DFT results

When VO2(ClO2) (P2_1, no. 4) is calculated with r2SCAN, the optical dielectric constant is 4.47.
We ran r2SCAN on Cs2GeO3 (C2/m, no. 12) and found that its optical dielectric constant is 2.88.
When monoclinic Ba2BiSbO6 is calculated with r2SCAN, the optical dielectric constant is 4.90, the wavenumber of the lowest optical phonon at the Γ point is 44 cm-1, the ω_max(Γ) with LO–TO splitting is 684 cm-1 and the mean polar phonon frequency is 142 cm-1.
We ran r2SCAN on Li3Ge2Cl7 (P-1, no. 2) and found that its optical dielectric constant is 3.67.
We ran r2SCAN on CaNbO3(OH) (P21) and found that its optical dielectric constant is 4.11, its wavenumber of the lowest optical phonon at the Γ point is 82 cm-1, its ω_max(Γ) with LO–TO splitting is 3207 cm-1 and its mean polar phonon frequency is 147 cm-1.
We ran r2SCAN on Li2SiO3 (Cmc2_1, no. 36) and found that its optical dielectric constant is 2.57.
We ran r2SCAN on Li2GeS3 (Cmc2_1, no. 36) and found that its optical dielectric constant is 4.37, its wavenumber of the lowest optical phonon at the Γ point is 81 cm-1, its ω_max(Γ) with LO–TO splitting is 483 cm-1 and its 1/ε_∞ − 1/ε_0 is 0.0865.
When RhPSe (P2_13, no. 198) is calculated with r2SCAN, the optical dielectric constant is 17.47, the wavenumber of the lowest optical phonon at the Γ point is 146 cm-1 and the ω_max(Γ) with LO–TO splitting is 408 cm-1.
When Li2Be(CN2)2 (I-42d, no. 122) is calculated with HSE06, the optical dielectric constant is 2.65, the wavenumber of the lowest optical phonon at the Γ point is 84 cm-1 and the ω_max(Γ) with LO–TO splitting is 2318 cm-1.
When Na3GaAl2F12 (C2, no. 5) is calculated with r2SCAN, the optical dielectric constant is 1.78, the frequency of the lowest-lying optical mode is 57 cm-1, the ω_max(Γ) with LO–TO splitting is 766 cm-1 and the 1/ε_∞ − 1/ε_0 is 0.416.
When ZrOF2·6H2O (P2/m, no. 10) is calculated with r2SCAN, the optical dielectric constant is 2.35.
We ran r2SCAN on Rb2PbGeBr6 (Pc, no. 7) and found that its optical dielectric constant is 3.82, its wavenumber of the lowest optical phonon at the Γ point is 20 cm-1 and its ω_max(Γ) with LO–TO splitting is 217 cm-1.
When Bi2Hg3Se2Cl8 (C2/m, no. 12) is calculated with r2SCAN, the optical dielectric constant is 4.74, the wavenumber of the lowest optical phonon at the Γ point is 25 cm-1, the ω_max(Γ) with LO–TO splitting is 277 cm-1 and the mean polar phonon frequency is 54 cm-1.
When Ga2O3 (Cmc2_1, no. 36) is calculated with r2SCAN, the optical dielectric constant is 3.92, the wavenumber of the lowest optical phonon at the Γ point is -103 cm-1 and the ω_max(Γ) with LO–TO splitting is 791 cm-1. In the lab, Ga2O3 (β, C2/m) shows an electronic permittivity of 3.6.
We ran r2SCAN on K2ScReO6 (P4mm, no. 99) and found that its optical dielectric constant is 4.73, its frequency of the lowest-lying optical mode is 134 cm-1, its ω_max(Γ) with LO–TO splitting is 885 cm-1, its largest principal refractive index is 2.19 and its largest principal value of Z*(Sc) is 5.64 e.
We ran r2SCAN on ZnMoO4 (P2/c, no. 13) and found that its optical dielectric constant is 5.50.
When KLaO2 (R-3m, no. 166) is calculated with r2SCAN, the optical dielectric constant is 3.47, the wavenumber of the lowest optical phonon at the Γ point is 90 cm-1 and the ω_max(Γ) with LO–TO splitting is 490 cm-1.
We ran r2SCAN on Rb2ZnTe3 (C2/m) and found that its optical dielectric constant is 5.20.
We ran r2SCAN on KCuS (Pnma, no. 62) and found that its optical dielectric constant is 3.76.
When NaAlH4 (I4_1/a, no. 88) is calculated with HSE06, the optical dielectric constant is 3.02, the wavenumber of the lowest optical phonon at the Γ point is 121 cm-1 and the ω_max(Γ) with LO–TO splitting is 1810 cm-1.
When cubic Rb2GeF6 is calculated with r2SCAN, the optical dielectric constant is 1.95, the wavenumber of the lowest optical phonon at the Γ point is 72 cm-1 and the ω_max(Γ) with LO–TO splitting is 633 cm-1.
We ran r2SCAN on LiAgAs2Te4 (C2/m, no. 12) and found that its optical dielectric constant is 22.86.
We ran r2SCAN on Ra4PtSe3 (Pm-3m, no. 221) and found that its optical dielectric constant is 5.71.
When KLuF4 (Pmma) is calculated with r2SCAN, the optical dielectric constant is 2.05, the wavenumber of the lowest optical phonon at the Γ point is -43 cm-1 and the ω_max(Γ) with LO–TO splitting is 559 cm-1.